Calculated properties

According to r2SCAN, Cr2WPt in Ama2 has a near-Fermi-level density of states (DOS, window half-width ≈ 0.4 eV) of 0.816 states/eV per atom, a spin polarization near the Fermi level of 6.69 % and a maximum atom-resolved spin moment of 1.720 Bohr magnetons.

According to HSE12s, a neutral Ca vacancy (VCa) (9-fold site) in Ca5Cu2In in Fmmm, #69 (supercell of 32 atoms) has a near-Fermi-level density of states (DOS, window half-width ≈ 0.4 eV) of 0.532 states/eV per atom.

At the HSE06 level, substitutional Zn on the Al site (ZnAl) (site 3 of 4) in ordered AlP0.25As0.75 in Pmn2_1, #31 (site fraction 1/16) shows a calculated widest DOS gap near the Fermi level EF of 1.983 eV and a calculated E_LUMO − E_HOMO of 0.000 eV.

At the BEEF-vdW level, Mn4C in Pm-3m shows a net spin moment of 1.95 μB/atom.

According to r2SCAN, substitutional Ti on the Y site (TiY) in YAg2Si2 in I4/mmm, #139 (site fraction 1/5) has a near-Fermi-level density of states (DOS, window half-width ≈ 0.4 eV) of 0.263 states/eV per atom, a spin polarization near the Fermi level of 15.29 % and a maximum atom-resolved spin moment of 1.149 Bohr magnetons.

According to HSE06, substitutional Sn on the Sb site (SnSb) in a sheet of Cu2Sb2S5 (site fraction 1/8) (remark: doubtful: the cells may differ in a second way, such as a distortion that only some of them made, so their differences needn't come from the stated change) has a near-Fermi-level density of states (DOS, window half-width ≈ 0.4 eV) of 0.270 states/eV per atom.

According to HSE06, the (100) surface plane of In8Al in I4/mmm, #139 (d_slab = 15.2 Å) has a workfunction of 3.96 eV.

According to r2SCAN, substitutional Mg on the Al site (MgAl) (next to 1 N) in Ga2Al3N3P2 in R3m, #160 (site fraction 1/12) has a lattice parameter a of 3.378 Å, a unit cell dimension c of 43.06 Å, a mean distance between the dopant and the closest atom of 1.989 Å and a volume change per atom of -0.198 %.

At the LDA level, SrCaGe2N2 in P2_1/m, #11 shows a near-Fermi-level density of states (DOS, window half-width ≈ 0.4 eV) of 0.187 states/eV per atom.

According to r2SCAN+SOC, Hf substituting for Mo in Mo2GaC MAX phase in P63/mmc (1 in 16) (remark: doubtful: it includes the strain energy of another functional's geometry) has a substitutional energy of -1.53 eV.

According to PBEsol, Co substituting for Cu in LaCuO2 in P63/mmc (1 in 8) has a net spin magnetisation per cell of 2 Bohr magnetons and a maximum atom-resolved spin moment of 1.822 Bohr magnetons.

According to EAM (force field), the (110) surface plane of PtNiAl2 in Fm-3m, #225 (d_slab = 8.4 Å) has a surface energy per unit area of 1.11 J/m2.

At the r2SCAN level, Mn2Zr2CGe2 in I4/mmm, #139 shows an average volume per atom of 15.6 Å³/atom.

At the HSE06 level, Ba substituting for Y in YCuO3 in Pnma (1 in 8) shows a calculated widest DOS gap near the Fermi level EF of 0.948 eV, a calculated E_LUMO − E_HOMO of 0.309 eV, a net spin magnetisation per cell of 1 Bohr magnetons and a maximum atom-resolved spin moment of 0.231 Bohr magnetons.

At the r2SCAN+rVV10 level, the (110) surface plane of V2WFe in Fm-3m, #225 (d_slab = 4.2 Å) shows a near-Fermi-level density of states (DOS, window half-width ≈ 0.2 eV) of 1.187 states/eV per atom.

According to r2SCAN, a neutral Sn vacancy (VSn) (site 2 of 2) in Au4Hf2ZrSn4 in I-42m, #121 (supercell of 33 atoms) has an average nearest-neighbor outward relaxation at the defect site of -0.110 Å and a maximum host-atom displacement of 0.220 Å.

According to r2SCAN, the (11-20) surface plane of KZnSb in P6_3/mmc, #194 (d_slab = 4.5 Å) has a surface energy per unit area of 0.45 J/m2.

According to PBEsol, Mn substituting for Fe (site 3 of 3) in Fe6CoPt in P4/mmm (4.17% Mn) has a lattice parameter a of 4.052 Å, a unit cell dimension c of 5.753 Å, a mean dopant–neighbour distance over the 8 closest atoms of 2.548 Å and a volume change per atom of 0.202 %.

According to PBEsol, Hf2FeCu in Fm-3m, #225 has a net spin moment of 0.06 μB/atom.

According to r2SCAN, RbCdInIBr5 in P1 has an electron effective mass m* of 0.63 m0.

According to vdW-DF2, ordered TlCl0.6Br0.4 in C2/m, #12 has a directionally averaged hole effective mass (harmonic mean) of 0.582 m0.

At the r2SCAN+rVV10 level, substitutional Co on the In site (CoIn) in phi-AgIn2 (site fraction 1/16) shows a substitutional energy of 1.72 eV.

At the PBEsol level, a slab model of the (11-20) surface of BaSrCuGe (~9 Å thick, indexed on the ordered crystal's axes, outermost Ba replaced by La) shows a near-Fermi-level density of states (DOS, window half-width ≈ 0.2 eV) of 0.903 states/eV per atom, a spin polarization near the Fermi level of 2.03 % and a maximum atom-resolved spin moment of 0.031 Bohr magnetons.

At the GW (G0W0 from r2SCAN) level, CaGa2As2 in P6_3/mmc, #194 shows a calculated widest DOS gap near the Fermi level EF of 0.521 eV and a calculated E_LUMO − E_HOMO of 0.521 eV.

According to PET-MAD-S 1.6+D3(BJ) (machine-learned potential), neutral antisite Cd on the Hg sublattice (CdHg) in Mg3Cd2HgTe6 in P3m1, #156 (relative to the pure elements, supercell of 48 atoms) has a defect formation enthalpy ΔHf of -0.71 eV.

According to PET-OMat-S (machine-learned potential), Co5NiCu10 in Amm2, #38 has a G_VRH of 58.98 GPa, an E_VRH of 157.5 GPa, a maximum zone-centre phonon frequency ω_max of the modelled cell of 270.8 1/cm, an enthalpy of mixing ΔH_mix from the Fmmm end members Ni3Cu5 and Co3Cu5 of 9.501 meV/atom, a Poisson's ratio from the Hill-averaged bulk and shear moduli of 0.336 and a longitudinal acoustic velocity (polycrystalline average) of 5.163 km s⁻¹.

According to PBEsol, Ba2Mg2P2O in I4/mmm has an average volume per atom of 21.9 Å³/atom.

At the LDA level, a neutral Zr vacancy (next to 4 Se and 2 Te) in a sheet of Zr2Se3Te (24-atom cell, from the pure elements) (remark: doubtful: it includes the strain energy of another functional's geometry) shows a defect formation enthalpy ΔHf of 5.29 eV.

At the optB88-vdW level, the (010) surface plane of Cd4HgSeTe4 in Imm2, #44 (d_slab = 11.4 Å) shows a VBM depth below vacuum of 5.32 eV.

At the HSE06 level, the (001) surface plane of Pt2Ni in I4/mmm, #139 (d_slab = 11.0 Å) (remark: doubtful: it includes the strain energy of another functional's geometry) shows a surface energy per unit area of 1.73 J/m2.

According to LDA+SOC, PtSeTe in P2_1/m, #11 has a near-Fermi-level density of states (DOS, window half-width ≈ 0.2 eV) of 0.366 states/eV per atom.

According to r2SCAN+D3(BJ), MgHg3S2Te2 in Cm, #8 has an average volume per atom of 29.5 Å³/atom.